Simulation summary

compound  space group  system  method  remark  result
the Σ89 (994)[1-10] symmetric tilt grain boundary in bcc W  -  -  RPBE  not checked against measurements  W_sep 4.10 J/m^2
reaction Si2* → 2 Si* on Si-terminated CoSi2(111)  -  -  harmonic transition-state theory on RPBE//rev-vdW-DF2  -  log10(k1/s⁻¹), forward step, T = 200 °C 10.3; log10(k1/s⁻¹), forward step, T = 300 °C 10.7; log10(k1/s⁻¹), forward step, T = 400 °C 11.0; common logarithm of the rate constant of the back reaction in s⁻¹ per site, at 300 °C and unit coverages 6.0
Si(110), with one F on each top Si atom  -  etch step (*Si)(*SiF)2SiF + MeOH(g) → (*Si)(*SiF)2Si(OCH3) + HF(g) (MeOH replacing F), 1.25 nm² cell  r2SCAN+rVV10  -  new Si-O bond length in the product 1.64 Å
amorphous InGaZnO4 (cooled at 270 K/ps)  -  Zn atom (bonded to 5 O; 2.51 Å from the defect) at interstitial H (charge +1; as a hydroxyl; nearest metals Zn at 2.5 Å, Zn at 2.5 Å, In at 2.7 Å, Ga at 3.0 Å and Ga at 3.0 Å)  DFT-r2SCAN  not checked against measurements; a learned potential made the glass; without the cell's charged background, about 0.2 eV higher per unit of positive charge; with the core hole its sign may differ  initial-state Zn 1s core-level shift (CLS) from the mean Zn binding energy in the defect-free film 0.07 eV; initial-state Zn 1s core-level binding energy shift relative to the same atom in the defect-free structure 0.39 eV
gaseous SbClBr2⁺  -  doublet, cation of: dibromochloroantimony  ωB97X-D3(BJ)  -  harmonic frequency ω_1 (of 6 modes, lowest first) 93 cm-1; harmonic frequency ω_2 (of 6 modes, lowest first) 116 cm-1; harmonic frequency ω_3 (of 6 modes, lowest first) 154 cm-1; harmonic frequency ω_4 (of 6 modes, lowest first) 192 cm-1; harmonic frequency ω_5 (of 6 modes, lowest first) 275 cm-1; harmonic frequency ω_6 (of 6 modes, lowest first) 433 cm-1
fourth transition state in the aqueous cleavage of the Al-O bond of Al(OH)2(H2O)-OSi(OH)3 (a cluster model of a silicate of Al) by HF2⁻ with NH4⁺  -  3 further explicit waters, etchant at 1 mol/L, its parts already together, a path on which the metal first binds the new group; at this point: Al-O breaks  B3LYP-D4/C-PCM  -  aluminum–oxygen separation along the bond to the leaving group 2.584 Å; absolute value of the imaginary frequency 68 cm-1
amorphous In-Ga-Zn-O (In:Ga:Zn = 2:3:1)  -  O atom (neighbours Ga at 1.85 Å (which has 5 O), Zn at 2.11 Å (4 O), In at 2.14 Å (4 O), Zn at 2.16 Å (4 O); 3.32 Å from the defect) at an O vacancy (charge +1; the missing O was bonded to 1 In, 1 Ga and 1 Zn; nearest metals In at 1.9 Å, Zn at 2.3 Å, Ga at 2.6 Å, In at 3.0 Å and In at 3.2 Å)  HSE06 on r2SCAN geometries  not checked against measurements; a learned potential made the glass; this form is never the stable one in HSE06  ¹⁷O a_iso -34.7 MHz; smallest-magnitude principal value of the ¹⁷O hyperfine tensor -25.4 MHz; ¹⁷O hyperfine coupling Ayy (intermediate-magnitude principal value) -25.6 MHz; largest-magnitude ¹⁷O A-tensor principal component -53.1 MHz
gaseous HfCp(NMe2)3⁺  -  doublet, cation of: (cyclopentadienyl)tris(dimethylamido)hafnium  ωB97X-D3(BJ)  -  N-Hf-N bond angle (min.) 102 deg; max. bond angle N-Hf-N 110 deg
wurtzite AlN with Li on 2.08% of the cation sites and Si on 4.17% of the cation sites  -  stress-free, one quasi-random Al45Si2LiN48 cell  r2SCAN+rVV10  -  effective coordination number (ECN) of Al 4.0; average bond length of Al 1.886 Å; effective coordination number (ECN) of Si 4.0; average bond length of Si 1.773 Å; effective coordination number (ECN) of Li 4.0; average bond length of Li 2.019 Å
alpha-quartz SiO2  P3221  C on O's site next to C on Si's site, charge 0, C1 symmetry, local vibrational mode: the 3rd highest of 3, in a phonon gap  PBEsol at r2SCAN's lattice  its lab check passed, but had no case like this  harmonic vibrational wavenumber 918 cm-1
amorphous indium-zinc oxide (1:2 In:Zn)  -  In atom (neighbours O at 2.07, 2.12, 2.17 and 2.17 Å; nearest metal Zn at 3.09 Å; 1.96 Å from the defect) at an O vacancy (charge +1; the missing O was bonded to 4 In; nearest metals In at 1.9 Å, In at 2.0 Å, In at 2.5 Å, Zn at 2.9 Å and In at 3.0 Å)  LAK on r2SCAN geometries  a learned potential made the glass; it may ionize in a larger cell; this form is never the stable one in HSE06  atomic s spin population ρs in the PAW sphere 0.022 electrons; p contribution to the atom's net spin in its projector augmented-wave (PAW) sphere 0.018 electrons; d spin density integrated over the atom's PAW sphere 0.009 electrons
gaseous Mo(CO)5(PMe3)  -  name: pentacarbonyl(trimethylphosphine)molybdenum  ωB97M-V//ωB97X-D3(BJ)  not checked against measurements; more diffuse functions might bind the anion more; the ion is at best metastable; a dipole-bound anion wouldn't show in this basis  adiabatic electron affinity -0.10 eV
GeH4(ads) on clean Ta(110)  -  coverage 0.81 per nm², reacted: split into GeH (on Ta) and 3 × H (on Ta), 3 Ge-H bonds opened  RPBE  -  shortest bond from adsorbate Ge to surface Ta 2.61 Å
alpha-Al2O3  R-3c  aluminum-site tin (Sn_Al), charge 0, spin 1/2, about C3 symmetry, nucleus: Sn with 6 O at 2.07 to 2.21 Å, part of the defect and with the most spin  r2SCAN on HSE06 geometries  this charge is never the stable one  site spin magnetisation (Voronoi-cell integration) 0.399 electrons
free pair of neutral arsenic and silver atoms  -  lowest-lying state found, unrestricted orbitals  scalar-relativistic r2SCAN  -  ⟨S²⟩ at 0.3 Å 1.00; ⟨S²⟩ at 0.4 Å 0.00; ⟨S²⟩ at 0.45 Å 0.00; ⟨S²⟩ at 0.5 Å 0.00; ⟨S²⟩ at 0.6 Å 0.00; ⟨S²⟩ at 0.7 Å 0.00
amorphous SiOCN with 11% H (modelled as Si40O40N18C10H14)  -  one CO2 molecule, at one cell's bottleneck, in a ring of 11 Si, 1 C, 3 N and 7 O atoms, centred 2.17 Å from the nearest atom of the undisturbed glass, closest contact C to H 2.32 Å  rev-vdW-DF2 on r2SCAN+rVV10 geometries  not checked against measurements; the glass is a bond-switching model; for the intact gas, which may also react with the glass  overall permeation barrier along the optimal minimum-energy path (MEP) through the glass, referenced to the isolated gas species 0.14 eV; percolation barrier for diffusion through the glass, measured from the deepest site 0.58 eV